First-principles data

1. amorphous GaZnO_x (Ga/Zn = 1/5), H atom (neighbours Zn at 1.64 Å (which has 2 O), Zn at 2.25 Å (4 O); nearest O at 2.83 and 2.85 Å) at an O vacancy holding one H (charge 0; as H on metal; the missing O was bonded to 4 Zn; nearest metals Zn at 1.9 Å, Zn at 2.0 Å, Zn at 2.1 Å, Zn at 2.4 Å and Zn at 3.6 Å): LAK on r²SCAN geometries (remark: a learned potential made the glass; this form is never the stable one in HSE06) net s spin on the atom (in its PAW sphere) 0.021 electrons